Calculated properties

We ran r2SCAN meta-GGA on an N vacancy with added H near the interface of pseudomorphic Al0.25Ga0.75N on GaN(0001) (interface 1 (Al0.25Ga0.75N on Ga-polar GaN(0001)), 1.6 Å into the GaN) (remark: one site in one model; the passivant doesn't stay bonded at the defect; not checked against measurements) and found that its binding energy (positive if bound) relative to interstitial H 5.3 Å into the GaN (Fermi level at the VBM of GaN) is 0.82 eV and its binding energy (positive if bound) relative to interstitial H 5.3 Å into the GaN (Fermi level at mid-gap of GaN) is 0.82 eV.